When In4GeO4 (Cmc21) is calculated with r2SCAN meta-GGA, the orientationally averaged effective hole mass (harmonic average) is 2.454 m_0.
When the strontium tungsten oxide Sr3WO6 (C2/m) ((010) biaxial strain, ε = +1%) is calculated with DFT (PBEsol), the orientationally averaged effective hole mass (harmonic average) is 2.361 m_0, the elastic strain energy is 1.764 meV/atom and the average in-plane stress (σ_xx + σ_yy)/2 (tensile > 0) is 2.078 GPa.
We ran MS-PBEl on SbInO3 (Pnma) and found that its orientationally averaged effective hole mass (harmonic average) is 2.086 m_0 and its median energy of optical transitions is 6.189 eV.
We ran AK13 on MgTl2SiTeSe3 (Cm) and found that its orientationally averaged effective hole mass (harmonic average) is 0.589 m_0 and its median energy of optical transitions is 5.278 eV.
When the cesium mercury gallium fluoride CsHgGaF6 (P312) ([11-20]–[1-100] shear strain: +1.5%) is calculated with DFT (PBEsol) (remark: doubtful: two programs disagree under PBEsol), the orientationally averaged effective hole mass (harmonic average) is 8.482 m_0.
We ran DFT (PBEsol) on Al8P7As (Fmm2) and found that its orientationally averaged effective hole mass (harmonic average) is 0.331 m_0, its VRH shear modulus G is 44.94 GPa, its Young's modulus (Voigt–Reuss–Hill average) is 114.6 GPa, its Voigt-Reuss-Hill Poisson ratio ν_VRH is 0.275 and its H_V (empirical estimate) is 6.786 GPa.
We ran DFT (PBEsol) on the silver aluminum sulfide AgAlS2 (Pna2_1) (remark: doubtful) and found that its orientationally averaged effective hole mass (harmonic average) is 0.764 m_0.
When C5H8NO3PSe (P2_1/c) is calculated with HSE06+D3 (remark: doubtful), the orientationally averaged effective hole mass (harmonic average) is 5.408 m_0.
We ran DFT-LDA on TiSHCl (R3m) ((0001) biaxial strain, ε = +1.6%) and found that its orientationally averaged effective hole mass (harmonic average) is 1.486 m_0, its elastic strain energy is 5.322 meV/atom and its average in-plane stress (σ_xx + σ_yy)/2 (tensile > 0) is 3.892 GPa.
We ran TASK on CuSiBiS (R3m) and found that its orientationally averaged effective hole mass (harmonic average) is 0.217 m_0 and its median energy of optical transitions is 4.000 eV.
When Ba3RhC3N3 (P63/m) is calculated with DFT (PBEsol), the orientationally averaged effective hole mass (harmonic average) is 1.286 m_0.
We ran r2SCAN meta-GGA on the sodium lanthanum indium iodide NaLaIn2I6 (R3) (-4.5% [0001] uniaxial strain, lateral dimensions fixed) and found that its orientationally averaged effective hole mass (harmonic average) is 1.667 m_0, its elastic strain energy is 4.367 meV/atom and its longitudinal stress in uniaxial tension (+) or compression (−) is -0.696 GPa.
When wurtzite GaP (P6_3mc) is calculated with LMBJ, the orientationally averaged effective hole mass (harmonic average) is 0.352 m_0. Experimentally, GaP (F-43m) has a hole mass of 0.6 m_e (weighted average).
We ran r2SCAN meta-GGA on CdMgO2 (I-42d) and found that its orientationally averaged effective hole mass (harmonic average) is 1.028 m_0.
When the barium lithium hafnium selenide BaLi2HfSe4 (I-42m) is calculated with DFT (PBEsol), the orientationally averaged effective hole mass (harmonic average) is 0.744 m_0, the VRH shear modulus G is 13.23 GPa, the Young's modulus (Voigt–Reuss–Hill average) is 35.16 GPa, the Voigt-Reuss-Hill Poisson ratio ν_VRH is 0.329 and the polycrystalline P-wave velocity is 3.182 km s⁻¹.
We ran DFT (PBEsol) on the rubidium lithium zirconium sulfide Rb2Li2ZrS4 (C2) (remark: doubtful) and found that its orientationally averaged effective hole mass (harmonic average) is 1.700 m_0.
When HfSn2S4Se2 (Cm) is calculated with r2SCAN+D3(BJ), the orientationally averaged effective hole mass (harmonic average) is 0.445 m_0.
We ran r2SCAN meta-GGA on the scandium calcium tantalum oxide ScCa2TaO6 (Fm-3m) (lattice fixed to that of ScPb2TaO6) (remark: doubtful) and found that its orientationally averaged effective hole mass (harmonic average) is 1.331 m_0.
When ordered In0.25Ga0.75N (R3m) ([0001]–[1-100] shear strain: +3%) is calculated with DFT (PBEsol), the orientationally averaged effective hole mass (harmonic average) is 0.306 m_0, the elastic strain energy is 2.509 meV/atom and the shear stress component is 2.184 GPa.
When beta-SnSe (Cmcm) (+1% uniaxial strain along [001]) is calculated with mBJ, the orientationally averaged effective hole mass (harmonic average) is 0.124 m_0. In experiments on unstrained SnSe (orthorhombic, distorted NaCl, Pnma), the hole mass is 0.15 m_e.
When C18H8N4O2 (C2/m) is calculated with r2SCAN+D3(BJ), the orientationally averaged effective hole mass (harmonic average) is 1.925 m_0.
When ZnSiO3 (R32) (-1.5% biaxial strain in the (0001) plane, other dimensions held) is calculated with DFT (PBEsol) (remark: doubtful), the orientationally averaged effective hole mass (harmonic average) is 1.256 m_0.
We ran r2SCAN meta-GGA on NiGeO3 (R-3) and found that its orientationally averaged effective hole mass (harmonic average) is 3.770 m_0 and its highest spin moment of any atom is 1.678 μ_B.
We ran r2SCAN meta-GGA on Mg2GeO4 (Fd-3m) (under an applied pressure of 7.5 GPa) and found that its orientationally averaged effective hole mass (harmonic average) is 0.951 m_0.
We ran r2SCAN+D3(BJ) on CuC2N3 (Cmcm) (uniaxial [001] strain of -1%) (remark: doubtful: it relaxed to a cell whose proportions differ from the given one's by over 8%) and found that its orientationally averaged effective hole mass (harmonic average) is 1.013 m_0, its elastic strain energy is 0.309 meV/atom and its longitudinal stress in uniaxial tension (+) or compression (−) is -0.622 GPa.
We ran HSE06+D3 on bromoform (CHBr3) (P6_3) (under an applied pressure of 2 GPa) (remark: doubtful) and found that its orientationally averaged effective hole mass (harmonic average) is 1.088 m_0.
We ran AM05 on LiAgIn2Se4 (I-4) (+1% biaxial strain in the (100) plane) and found that its orientationally averaged effective hole mass (harmonic average) is 0.353 m_0.
When Ba2AuSe2Br (R-3m) is calculated with r2SCAN meta-GGA (remark: doubtful), the orientationally averaged effective hole mass (harmonic average) is 1.984 m_0.
When RbLiH2Br2Cl2 (P1) is calculated with r2SCAN meta-GGA, the orientationally averaged effective hole mass (harmonic average) is 1.537 m_0 and the energy relative to the C2 ordering with 67% unlike pairs is 3.382 meV/atom.
We ran DFT (PBEsol) on Sr2TeSeV4O16 (C2/m) (under an applied pressure of 4.5 GPa) and found that its orientationally averaged effective hole mass (harmonic average) is 1.965 m_0.
We ran r2SCAN meta-GGA on the sodium uranium fluoride Na2UF8 (I4/mmm) ((001) biaxial strain, ε = +1.2%) and found that its orientationally averaged effective hole mass (harmonic average) is 4.010 m_0, its elastic strain energy is 0.526 meV/atom and its average in-plane stress (σ_xx + σ_yy)/2 (tensile > 0) is 0.471 GPa.
When the scandium indium aluminum nitride Sc3InAl2N6 (Amm2) is calculated with r2SCAN meta-GGA (remark: doubtful), the orientationally averaged effective hole mass (harmonic average) is 0.589 m_0.